Simulation summary

r2SCAN+U predicts that Mg2V3O8 (P63mc) has a bulk modulus K of 152 GPa.

r2SCAN meta-GGA gives Ba2MgTe3 (Pnma) a V/N of 38.0 Å3/atom.

r2SCAN+rVV10 gives CuZrSbO5 (Cc) an enthalpy of formation of -2.16 eV/atom.

r2SCAN meta-GGA gives BaY2SnSe6 (Pnnm) a V/N of 26.5 Å3/atom.

r2SCAN meta-GGA predicts that LaPa3O4 (Pm-3m) has a magnetization M of 0.00 μ_B/atom.

r2SCAN meta-GGA gives TiV5ZnGa (Cmmm) a max. atomic moment of 1.31 Bohr magnetons, a magnetisation μ0M of 0.00 T, an abs((N_↑ − N_↓)/(N_↑ + N_↓)) at EF of 0.00 % and an energy change from FM to the most stable non-FM ordering of -54 meV per magnetic atom.

optB86b-vdW predicts that RuS6 (P21/c) has an enthalpy of formation of -0.11 eV/atom.

r2SCAN meta-GGA gives Er3Ni4Ge4 (Immm) a V/N of 16.2 Å3/atom.

r2SCAN meta-GGA predicts that Ra2BaIrO6 (R-3) has a magnetization M of 0.00 μ_B/atom.

r2SCAN meta-GGA gives Ag2FeO4 (Fddd) a ρ_calc of 6.00 g cm⁻³, an energy above the convex hull of competing phases of 84 meV atom⁻¹ and an energy of cohesion of 3.74 eV/atom.

r2SCAN+U predicts that Magnéli phase Ti6O11 (P-1) has a calculated lowest direct bandgap of 0.63 eV.

r2SCAN meta-GGA gives Pd2HfO6 (Pbcn) an enthalpy of formation of -1.51 eV/atom.

r2SCAN meta-GGA gives SrBi2NiSe5 (Pnma) a max. atomic moment of 1.40 Bohr magnetons, a magnetisation μ0M of 0.00 T and an energy change from FM to the most stable non-FM ordering of -14 meV per magnetic atom.

r2SCAN meta-GGA predicts that TaWFe6 (R-3m) has a max. atomic moment of 2.56 Bohr magnetons, a magnetisation μ0M of 1.53 T, an abs((N_↑ − N_↓)/(N_↑ + N_↓)) at EF of 9 % and an energy change from FM to the most stable non-FM ordering of 7 meV per magnetic atom.

r2SCAN meta-GGA gives Mn4SiB2 (C2/m) a ρ_calc of 6.40 g cm⁻³, an energy above the convex hull of competing phases of 110 meV atom⁻¹, an energy of cohesion of 4.59 eV/atom and a density of states at the Fermi level of 0.46 per eV per atom.

AFQMC on the volume (against r2SCAN) gives MoN2 (P-6m2) an auxiliary-field quantum Monte Carlo correction to the volume of -4.1 %.

r2SCAN meta-GGA predicts that C15 TiCo2 (Fd-3m) has a ρ_calc of 7.36 g cm⁻³, an energy above the convex hull of competing phases of 48 meV atom⁻¹, an energy of cohesion of 4.94 eV/atom and a density of states at the Fermi level of 0.72 per eV per atom.

r2SCAN meta-GGA predicts that FeRhGa2 (I4/mmm) has a ρ_calc of 9.30 g cm⁻³, an energy above the convex hull of competing phases of 110 meV atom⁻¹, an energy of cohesion of 4.29 eV/atom and a density of states at the Fermi level of 0.28 per eV per atom.

r2SCAN+rVV10 predicts that Sc2Te2Se (Pbcn) has a ρ_calc of 5.13 g cm⁻³, an energy above the convex hull of competing phases of 79 meV atom⁻¹ and an energy of cohesion of 4.77 eV/atom.

r2SCAN+rVV10 predicts that the HgReCl6(0001) surface (P-31c) has a surface energy σ of 0.10 J/m2.

r2SCAN+rVV10 gives HgIn2Te3I2 (C2) a ρ_calc of 5.87 g cm⁻³, an energy above the convex hull of competing phases of 33 meV atom⁻¹ and an energy of cohesion of 2.47 eV/atom.

r2SCAN meta-GGA gives BiGaO3 (P4mm) a calculated E_gap of 2.30 eV.

r2SCAN+rVV10 gives Cu2Mo2S5 (P-3m1) a V/N of 16.0 Å3/atom.

r2SCAN+rVV10 gives BeSi2Sb2 (C2/c) an enthalpy of formation of 0.05 eV/atom.